| Crystal | Space group | Functional | Remark | Heat of formation [eV per atom] |
|---|---|---|---|---|
| AgNaIn2Se4 | No. 121 | SCAN | doubtful: it includes the strain energy of another functional's geometry | -0.7 |
| MgNi5 | P-62m | DFT-LDA | doubtful: it includes the strain energy of another functional's geometry | 0.0 |
| Ta4V6PbSi | No. 164 | PET-OMat-S (machine-learned potential) | - | -0.1 |
| Hg3AlSn4 | No. 65 | DFT (PBEsol) | - | 0.0 |
| RhSnS | No. 14 | DFT-LDA | - | -0.7 |
| TiRu2Al5 | No. 8 | hybrid DFT (HSE06) | - | -0.4 |
| C4N5S3 | P-1 | vdW-DF2 | doubtful: it includes the strain energy of another functional's geometry | 0.3 |
| Ba3GaO | Pm-3m | DFT (r2SCAN) | - | -1.3 |
| CaMgO2 | No. 59 | DFT (PBEsol) | - | -2.8 |
| CdHg2S2Se | No. 36 | DFT (PBEsol) | - | -0.3 |
| TaB12 | No. 225 | DFT (r2SCAN) | - | 0.0 |
| ordered Ga0.875Al0.125Se | No. 156 | optB88-vdW | doubtful: it includes the strain energy of another functional's geometry | -0.6 |